Simulation summary

Mo2S3 on Si(110) was studied in r2SCAN with HSE06 band edges (remark: this method failed its lab check), where its electron Schottky barrier equals -0.01 eV and its hole Schottky barrier equals 1.13 eV.

cubic CdTe(110) with a tetragonal Y2BiO2(001) overlayer was studied in r2SCAN+rVV10 with HSE06 band edges (remark: this method failed a lab check: a barrier's change between two metals on one substrate), where its electron Schottky barrier equals 0.72 eV and its hole Schottky barrier equals 0.57 eV.

Within r2SCAN with HSE06 band edges, TiN on 6H-SiC(0001) (remark: this method failed its lab check) is found to have an electron Schottky barrier of 1.45 eV and a hole Schottky barrier of 1.46 eV.

interfacial Cl interstitial, Er3Si5(11-21) on Si(001) (1.69·10¹⁴ at./cm²) was studied in HSE06 (remark: another sort of site lies lower; a nearly equal site gives another shift; a lone dopant may differ; an idealized interface; the same calculation in r2SCAN failed its lab check), where its Schottky barrier height for electrons, φ_Bn equals 0.27 eV and its SBH for holes equals 0.88 eV.

the Bi–GaN(0001) interface was studied in r2SCAN with HSE06 band edges (remark: this method failed its lab check), where its electron Schottky barrier equals 0.59 eV and its hole Schottky barrier equals 2.56 eV.

Within r2SCAN, Bi in place of Si at the interface of CoSi2(111) on Si(111), type B (1.95×10¹⁴ per cm²) (remark: an idealized interface; this method failed its lab check) is found to have a Schottky barrier height for electrons, φ_Bn of 0.25 eV and a SBH for holes of 0.53 eV.

an a-Sc2O3/Ga2AsP gate stack was studied in r2SCAN with hybrid band edges (remark: a learned potential made the glass; this method failed its lab check), where its electron injection barrier equals 1.44 eV and its hole injection barrier equals 2.522 eV.

Within r2SCAN with HSE06 band edges, TiSi2 on Si(001), with segregated Bi (remark: this method failed its lab check) is found to have an electron Schottky barrier of 0.36 eV and a hole Schottky barrier of 0.76 eV.

the Tb–BP(001) interface was studied in r2SCAN with HSE06 band edges (remark: this method failed a lab check: a barrier's change between two contacts on one III–V crystal; this method failed a lab check: a barrier's change between two nitrides or other such compounds on Si or Ge; 4f levels left out), where its electron Schottky barrier equals 1.04 eV and its hole Schottky barrier equals 0.91 eV.

Within r2SCAN+rVV10 with HSE06 band edges, tetragonal Cu2S(101) with a fcc Pt(100) overlayer (remark: this method failed a lab check: a barrier's change between two metals on one substrate) is found to have an electron Schottky barrier of 0.70 eV and a hole Schottky barrier of 0.62 eV.

Within r2SCAN+rVV10 with HSE06 band edges, P63/mmc Os(10-10) on I4/mcm Ba3TiS5(001) (remark: this method failed a lab check: a barrier's change between two metals on one substrate) is found to have an electron Schottky barrier of 1.08 eV and a hole Schottky barrier of 1.12 eV.

Within r2SCAN+rVV10 with HSE06 band edges, orthorhombic CaSc2O4(001) with a rutile RuO2(110) overlayer (remark: this method failed a lab check: a barrier's change between two metals on one substrate) is found to have an electron Schottky barrier of 3.47 eV and a hole Schottky barrier of 1.73 eV.